Calculated properties

With DFT (PBEsol), we obtain for the (11-20) surface of Pb2SnSTe2 in P-3m1 (6.6 Å film) an E_vac − E_F of 4.24 eV.
Calculations on the FePt2W(110) surface in P4/mmm (5.8 Å thick film) with r2SCAN+rVV10 yield an E_vac − E_F of 4.93 eV.
Calculations on the InLaMgZn2(100) surface in I-4m2 (6.6 Å thick film) with r2SCAN meta-GGA yield an E_vac − E_F of 3.66 eV.
With mBEEF, we obtain for the C2N2Ti3V(010) surface in C2/m (7.5 Å thick film) an E_vac − E_F of 3.75 eV.
With HISS, we obtain for the Al4Ca(100) surface in I4/mmm (10.7 Å thick film) an E_vac − E_F of 3.88 eV.
With DFT (PBEsol), we obtain for the (110) surface of In2SbSe in P4/mmm (8.9 Å film) (remark: doubtful) an E_vac − E_F of 4.30 eV.
With HSE06 hybrid DFT, we obtain for the NiAs-type IrSb(11-20) surface (8.0 Å thick film) an E_vac − E_F of 5.10 eV.
Calculations on the CoSiTi(010) surface in P21/m (5.5 Å thick film) with DFT (PBEsol) yield an E_vac − E_F of 4.56 eV.
With DFT (PBEsol), we obtain for the ordered PtGe0.5Sn0.5(001) surface in Pmmn (13.7 Å thick film) (remark: doubtful) an E_vac − E_F of 4.46 eV.
With r2SCAN+rVV10, we obtain for the Rh2Zn(001) surface in I4/mmm (10.9 Å thick film) an E_vac − E_F of 5.18 eV.
With DFT-LDA, we obtain for the Pt7V(100) surface in I4/mmm (3.9 Å thick film) an E_vac − E_F of 5.66 eV.
With r2SCAN meta-GGA, we obtain for the (101) surface of Hf4GeSi in P4/mcc (8.1 Å film) an E_vac − E_F of 3.50 eV.
Calculations on the Ca6GaZn(100) surface in I4/mmm (13.1 Å thick film) with DFT (PBEsol) yield an E_vac − E_F of 2.96 eV.
With r2SCAN+rVV10, we obtain for a sheet of ordered NiTe0.5Se1.5 in R-3m (1-layer slab) an E_vac − E_F of 4.88 eV.
Calculations on the In2MnO8Te(100) surface in Cmmm (9.9 Å thick film) with HISS yield an E_vac − E_F of 6.36 eV.
With HSE06 hybrid DFT, we obtain for the Ag3Au3Ga(10-11) surface in P63/m (7.6 Å thick film) an E_vac − E_F of 4.51 eV.